crystal	symmetry	functional	remark	result
Ca3Ni6Sb4As2	Immm, no. 71	r2SCAN meta-GGA	-	ε″ (interband, 3 eV) 9.7; ε″ (interband, 5 eV) 6.7
Ba3Ho2WO9	P-3m1, no. 164	r2SCAN meta-GGA	4f levels left out	calculated smallest direct gap 3.00 eV; calculated band gap including spin-orbit coupling 2.84 eV; calculated direct band gap with SOC 2.90 eV
Fe4ZnGe	C2/m	r2SCAN meta-GGA	-	on-site magnetic moment m_Zn -0.06 μB; on-site magnetic moment m_Ge -0.04 μB
RbKAs2S4	C2, no. 5	r2SCAN+rVV10 shifted to the HSE06 gap	-	calculated optical absorption onset relative to E_g 0.10 eV; photon energy hν at the 10 per micron onset of direct absorption 3.27 eV; direct-transition absorption coefficient α(589 nm) 0.00 per μm; photovoltaic efficiency limit of a 0.5 μm film from direct optical transitions 7.6 %
Ca2LaTaO6	R-3, no. 148	r2SCAN meta-GGA	-	shear modulus 64.0 GPa; elastic modulus (E) 166 GPa; Poisson's ratio 0.29; D_calc 5.70 g/cm^3; bulk modulus under hydrostatic loading 132 GPa; A_U 0.38
Ba3InCmS6	R-3c, no. 167	r2SCAN+rVV10	-	E_hull 0.0 meV atom⁻¹; cohesive energy per atom 5.01 eV atom⁻¹; D_calc 5.45 g/cm^3; total magnetic moment 0.00 μB per formula unit; E_form (SOC) -2.101 eV atom⁻¹
ZrIr4Sn6	I-42m, no. 121	r2SCAN meta-GGA	-	lightness (L*) 71; a* -3; colour coordinate b* -5; CIE 1976 a,b chroma 6
SrGe2P2	R-3m, no. 166	r2SCAN+rVV10	-	shear modulus 47.3 GPa; elastic modulus (E) 111 GPa; Poisson's ratio 0.18; D_calc 4.48 g/cm^3; bulk modulus under hydrostatic loading 56.3 GPa; A_U 1.1
La2AgIn8	P4/mmm, no. 123	r2SCAN meta-GGA	-	per-atom electron population of the occupied La(5d) states 2.5; centre of gravity of the occupied La 5d states with respect to the Fermi energy -2.26 eV; per-atom electron population of the occupied La(4f) states 0.2; centre of gravity of the occupied La 4f states with respect to the Fermi energy -1.14 eV; per-atom electron population of the occupied Ag(4d) states 9.7; centre of gravity of the occupied Ag 4d states with respect to the Fermi energy -5.69 eV
ReTeS	F-43m, no. 216	r2SCAN meta-GGA	-	n-type DOS effective mass 0.81 m0; 300 K effective density of conduction-band states N_C 1.8e+19 cm⁻³; E_CB2 − E_CB1 0.23 eV; effective mass of a hole (m*_h) 0.41 m0; density of states effective mass of holes 0.83 m0; effective density of states in the valence band at 300 K 1.9e+19 cm⁻³
Ca2InGaS5	Cmc21	r2SCAN meta-GGA	-	formation energy -1.51 eV atom⁻¹
FrCoCl3	P6_3/mmc, no. 194	HSE06 hybrid DFT	-	highest Co on-site moment magnitude within atom-centered spheres 2.68 μB
Ba7SrCu7CoO24	R3m	r2SCAN meta-GGA	-	shortest Co–O distance 1.88 Å; shortest Cu–O distance 1.95 Å; shortest Sr–O distance 2.69 Å; shortest Ba–O distance 2.76 Å
Co5PdTe12	C2/m, no. 12	r2SCAN+rVV10	-	average Bader volume of Co 12.0 Å^3; average Bader volume of Pd 17.7 Å^3; average Bader volume of Te 28.7 Å^3
C8H14O12Zn	P-1, no. 2	r2SCAN+rVV10	-	shortest H–O distance 0.97 Å; shortest H–C distance 1.09 Å; shortest C–O distance 1.24 Å; shortest Zn–O distance 2.04 Å
CuTeSe3	P-1, no. 2	HSE06 hybrid DFT	-	calculated band gap including spin-orbit coupling 0.00 eV
CaLaNi	Immm, no. 71	r2SCAN+rVV10	-	bulk modulus under hydrostatic loading 26.0 GPa
CsK4Pd3F12	Im-3	r2SCAN meta-GGA	-	net magnetic moment μ 0.05 μB per atom
NbFeB4	P6/mmm, no. 191	r2SCAN meta-GGA	-	net magnetic moment μ 0.00 μB per atom
Y3Pt2Ge4	C2/m	r2SCAN meta-GGA	-	Y 4d PDOS at E_F (states/eV/Y atom) 0.51; Pt 5d PDOS at E_F (states/eV/Pt atom) 0.23; Ge 4s PDOS at E_F (states/eV/Ge atom) 0.017; Ge 4p PDOS at E_F (states/eV/Ge atom) 0.27
Ce2TcNi3Si4	P-4m2	r2SCAN meta-GGA	-	ρλ product along the least favorable axis 51.1 ×10⁻¹⁶ Ω m²; spin polarization of the current -25 %
Na5Ti2F13	C2/m, no. 12	r2SCAN meta-GGA	-	E_hull 37 meV atom⁻¹; cohesive energy per atom 4.69 eV atom⁻¹; D_calc 3.13 g/cm^3
YAg6Zn6	Immm, no. 71	r2SCAN meta-GGA	-	reflectivity (450 nm) 60 %; reflectivity (550 nm) 74 %; reflectivity (633 nm) 76 %; reflectivity (650 nm) 76 %
YMgRhSi2	C2/m, no. 12	r2SCAN meta-GGA	-	small-sphere absorption in water over the 400–700 nm range 14 μm²/μm³; small-sphere absorption in water over the 700–1350 nm range 5.8 μm²/μm³